Simulation summary

1. single Nb atom on a pristine 2D GaS sheet, one monolayer thick and freestanding, where it lands, in a periodic sheet of 64 atoms: HSE06+rVV10 on r²SCAN+rVV10 geometries highest filled level relative to the vacuum (on the atom's side) -3.91 eV, lowest empty level relative to the vacuum (on the atom's side) -3.25 eV
2. vacancy-compensated Ge-doped zinc-blende Zn$_{0.67}$Mg$_{0.33}$O (Ge on 2.08% and vacancies on 2.08% of cation sites), stress-free, one quasi-random Zn30Mg16GeO48 cell: r²SCAN+rVV10 mean Bader charge of Zn 1.27 e, mean Bader charge of Mg 1.73 e, mean Bader charge of Ge 2.42 e, mean Bader charge of O -1.42 e
3. gaseous Y(OH)⁺, doublet, cation of: hydroxoyttrium: ωB97X-D3(BJ) zero-point energy 0.348 eV
4. RuAl (space group Pm-3m), antisite disorder, long-range order parameter 0.75, where 1 is ordered and 0 random, atoms at rest, averaged over directions: r²SCAN + Kubo-Greenwood on PBEsol geometries (remark: not checked against measurements; run without spin, though such a defect may be magnetic) residual resistivity 168 μΩ cm
5. gas-phase reaction ZrEt(NMe2)3 → Zr(NMe2)3 + Et: a collision-limit estimate on PBE0-D3(BJ) (remark: not checked against measurements) log10 of an upper bound on the high-pressure rate constant in s⁻¹ (200 °C) -10.6, log10 of an upper bound on the high-pressure rate constant in s⁻¹ (300 °C) -5.4, log10 of an upper bound on the high-pressure rate constant in s⁻¹ (400 °C) -1.8
6. F-terminated β-Ga$_{2}$O$_{3}$(010) (11.6 F/nm²), reaction Ga(N2H4)* + N2H4(g) → Ga(N2H4)2* at a top Ga atom (originally bonded to 3 F and 2 O), 1.37 nm² cell: ωB97M-V//r²SCAN+rVV10 (remark: not checked against measurements; a state may be metastable; the surface is metastable, as it has a lower form) reaction energy of the ligand's uptake -1.23 eV
7. a-In-Zn-O (cation ratio In:Zn = 2:1), In atom (bonded to 5 O at 2.09 to 2.29 Å), defect-free, quenched sample 2: LAK on r²SCAN geometries (remark: such values missed their lab check, which had only other elements; a learned potential made the glass) quadrupole coupling C_Q of ¹¹⁵In -110 MHz
8. gaseous bis(ethylcyclopentadienyl)ruthenium (Ru(EtCp)2), C atom (bonded to 3 H and C; one of 2 alike), isolated molecule: RPBE ΔSCF on r²SCAN+rVV10 geometries (remark: its lab check passed, but lacked some of these elements) core-level C 1s binding energy (from the vacuum level, calibrated to one measured line) 290.20 eV, core-level C 1s binding-energy shift (relative to C bonded to 4 H in gaseous CH4) -0.64 eV
9. clean Si(001)-2×1, with its top layer of Ge, reaction Sb (adatom) + Ge (top layer) → Sb (top layer) + Ge (adatom) (incorporation of an adatom), 2.36 nm² cell: RPBE//r²SCAN+rVV10 (remark: not checked against measurements) incorporation energy (negative if favourable) -0.38 eV
10. clean Cu(111), reaction tBuCOOH → O2CtBu* + H* (by O-H scission; tBuCOOH = pivalic acid), 0.88 nm² cell, gas at 10 Pa: transition-state theory on r²SCAN+rVV10 (remark: this method missed its lab check on sticking probabilities; assumes that the H is carried off) log10 of the net rate per site in s⁻¹, ignoring competing reactions (150 °C) 3.8, log10 of the net rate per site in s⁻¹, ignoring competing reactions (250 °C) 3.1, log10 of the net rate per site in s⁻¹, ignoring competing reactions (350 °C) 2.7, log10 of the net rate per site in s⁻¹, ignoring competing reactions (450 °C) 2.4
11. the reaction HCO* → CO* + H* on Co(0001): optB88-vdW//rev-vdW-DF2 (remark: not checked against measurements) reaction energy (each species adsorbed separately) -1.05 eV
12. Al(CH$_{3}$CH(CH$_{2}$)CH$_{3}$)2(ad) + TiF$_{4}$(ad) → Al(CH$_{3}$CH(CH$_{2}$)CH$_{3}$)2F(ad) + TiF$_{3}$(ad) on γ-TiAl(110) (Al-terminated): optB88-vdW//rev-vdW-DF2 (remark: the same calculation in rev-vdW-DF2 missed its lab check; no saddle was found on the path) energy of the proposed path's top above the separately adsorbed reactants 0.46 eV
13. a-In-Ga-O (cation ratio In:Ga = 3:1), O atom (bonded to 4 In at 2.09 to 2.31 Å) (the lower in coupling of 2 such), defect-free, quenched sample 1: r2SCAN (remark: such values missed their lab check; a learned potential made the glass) quadrupole coupling C_Q of ¹⁷O 2.16 MHz, field-gradient asymmetry η 0.73
14. a 2-atom In cluster on hydroxylated α-Al2O3(0001), with 15.3 bridging OH per nm², lowest form found, unreacted with the surface: r²SCAN+rVV10 (remark: this method missed its lab check) binding energy per atom against isolated adatoms (positive if bound) 0.32 eV, energy to detach one atom as an isolated adatom 0.64 eV, binding energy per atom against free atoms (positive if bound) 1.31 eV
15. CoAl (space group Pm-3m), interstitial O, most stable site, O next to 2 Co and 4 Al, O taken from H2O with release of H2: r²SCAN+rVV10 on rescaled r²SCAN geometries (remark: not checked against measurements; run without spin, though r2SCAN would give the crystal moments) solution energy (without zero-point energy) 2.54 eV, solution energy (with zero-point energy from r2SCAN) 2.31 eV
16. Si$_{3}$H$_{8}$* → SiH$_{3}$SiH$_{2}$SiH$_{2}$* + H* on Co/Si-terminated CoSi(100): harmonic transition-state theory on RPBE//rev-vdW-DF2 (remark: it probably has a faster way to split; no saddle was found on the path) log10 of the reaction probability per collision from the gas (300 °C) 0.0
17. a parallel bilayer of H-MoTe2 in AbA BcB stacking, at +2% biaxial strain, sites lettered from the bottom, anions in capitals: rev-vdW-DF2 (remark: not checked against measurements) electrostatic potential step (vacuum above minus below) -68.6 mV, interlayer shear mode of rigid layers 16.9 cm-1, interlayer breathing mode of rigid layers 25.1 cm-1, splitting of the top two valence bands at K 79 meV, mean electrostatic potential at the upper layer's atoms minus the lower's -65.5 mV
18. wurtzite-type AlN(0001) capacitor with Ti-terminated TiN(111) electrodes at zero bias, 10 cation planes thick, rock-salt TiN strained to fit the film, abrupt single-domain model, planes counted from the interface that the polarization points away from: r²SCAN+rVV10 (remark: not checked against measurements) density of states at the Fermi level in cation plane 7 2.5e-05 per eV per cation, density of states at the Fermi level in cation plane 8 0.00015 per eV per cation, density of states at the Fermi level in cation plane 9 0.0014 per eV per cation, density of states at the Fermi level in cation plane 10 0.0037 per eV per cation
19. 180° domain wall on the (010) plane of Pca2_1 ZrO$_{2}$, with the tetragonal pattern kept and the polar layers shifted by half a cell, strained across the polar axis by +3% along a and 0% along b: HSE06 on r²SCAN+rVV10 geometries (remark: not checked against measurements; no true barrier, as the top lies below an end in this method) barrier for the whole wall to move one step (with oxygen staying in its cation tetrahedron) -20.7 mJ/m²
20. a-HfO$_{2}$ with an OH site density of 6.7 sites/nm², HfI4 adsorbed on a full inhibitor layer of (dimethylamino)trimethylsilane (bound by SiMe3(NMe2) + H* → SiC3H9* + C2H7N; 2.5 per nm²), less one molecule per cell,, 1.19 nm² cell: HSE06-D3(BJ)//r²SCAN+rVV10 (remark: not checked against measurements; includes a rearrangement of the surface; it binds more strongly between the inhibitors; one patch of a glass that a learned potential made) molecular adsorption energy (negative if bound) -1.97 eV
21. diffusion of Cu along the fcc Au Σ5 (310)[001] symmetric tilt GB: r2SCAN (remark: this method missed its lab check) migration barrier of the pair of substitutional Cu and a vacancy on Au sites (along [001]) 0.47 eV, migration barrier of the Cu interstitial or interstitialcy (along [001]) 0.30 eV, migration barrier of the Cu interstitial or interstitialcy (along [1-30]) 0.65 eV
22. monoclinic ZrO$_{2}$, space group P21/c, doped with aluminum (6.25% of cation sites) and containing 1.56% compensating oxygen vacancies, clamped to the polar phase's (001) plane at -2% biaxial strain, in its own lowest orientation, one quasi-random Zr30Al2O63 cell: HSE06 on r²SCAN+rVV10 geometries (remark: not checked against measurements) energy relative to the polar Pca21 film -42.1 meV per formula unit
23. Ti(CH$_{3}$C(CH$_{3}$)O) surface species on TiN(100) whose outermost layer consists of N and Ti atoms: optB88-vdW//rev-vdW-DF2 (remark: the same calculation in rev-vdW-DF2 missed its lab check) formation energy (against Ti(s), CH4(g), H2O(g) and H2(g)) 2.24 eV
24. dimer-reconstructed Si(100)-(2×1) surface with each dimer atom capped by one H, etch step (*O)2(*SiH)SiH + HCl(g) → (*O)2SiHCl + *SiH2 (HCl breaking the Si-Si dimer bond; O inserted in two of its back bonds), 1.18 nm² cell: ωB97M-V//r²SCAN+rVV10 with a CCSD(T) cluster correction (remark: r2SCAN+rVV10 missed its lab check on barriers) activation barrier (from the adsorbed state) 1.49 eV, transition-state energy (relative to the separated reactants) 1.37 eV, reverse barrier 2.92 eV, overall barrier (largest rise from any state to a later one) 1.49 eV